DFT-PBEsol gives the Zn_Fe defect in FeZr₃ (space group P4/mmm, tetragonal) (1 in every 8 substituted) a DOS within ~0.4 eV of E_F of 1.064 states/eV per atom, a spin polarization near the Fermi level of -1.19 % and a largest atomic spin magnetic moment of 0.865 μ_B.

mBEEF gives Al₆IrLa (space group P4/mmm, tetragonal) a DOS within ~0.4 eV of E_F of 0.302 states/eV per atom.

DFT-r2SCAN predicts that Zn substituting for Mn in MnFe2Si (space group Fm-3m) (12.5% Zn) (remark: doubtful) has a DOS within ~0.4 eV of E_F of 0.551 states/eV per atom, a spin polarization near the Fermi level of 69.57 %, a M_tot per cell of 19.01 μ_B and a largest atomic spin magnetic moment of 2.947 μ_B.

DFT-r2SCAN gives the In_Au defect (site 1 of 3) in Sn₃Au₄Ba₂Sb (space group C222, orthorhombic) (1 in every 12 substituted) a DOS within ~0.4 eV of E_F of 0.384 states/eV per atom.

DFT-PBEsol predicts that Sc3Pd2In3 (space group P-62m) has a DOS within ~0.4 eV of E_F of 0.583 states/eV per atom.

DFT-PBEsol gives N substituting for C (next to 3 Nb and 1 Si) in ZrNb2Si2C5 (space group P3m1) (1 in 20) a DOS within ~0.4 eV of E_F of 0.298 states/eV per atom.

HISS predicts that 211 MAX phase AlNb₂C has a DOS within ~0.4 eV of E_F of 0.287 states/eV per atom.

DFT-PBEsol gives the Ge_Ir⁰ defect in Ir₄Ca₃Ge₄ (space group I4̄3m, cubic) (simulation box of 33 atoms) a DOS within ~0.4 eV of E_F of 0.291 states/eV per atom.

DFT-r2SCAN gives NiSrS₂O (space group Cmcm, orthorhombic) a DOS within ~0.4 eV of E_F of 0.435 states/eV per atom.

DFT (LDA) gives Rh6NiPt (space group Cmmm) a DOS within ~0.4 eV of E_F of 1.564 states/eV per atom and a largest atomic spin magnetic moment of 0.000 μ_B.

SOGGA gives AlRh₂Mg₂ (space group P4/mbm, tetragonal) a DOS within ~0.4 eV of E_F of 0.270 states/eV per atom.

DFT-PBEsol predicts that the V_Fe⁰ defect in Sn₂ZnFeO₆ (space group R3, rhombohedral) (simulation box of 40 atoms) has a DOS within ~0.4 eV of E_F of 0.255 states/eV per atom, a spin polarization near the Fermi level of -97.81 %, a M_tot per cell of 14.03 μ_B and a largest atomic spin magnetic moment of 3.714 μ_B.